r²SCAN gives Sc3VO7 (C2221) a Vzz at the V nucleus of 3.03 ×10²¹ V/m², an electric field gradient asymmetry η at the vanadium nucleus of 0.84, a magnitude of the V quadrupole coupling constant of 3.81 MHz and a highest NQR transition frequency for V of 0.755 MHz.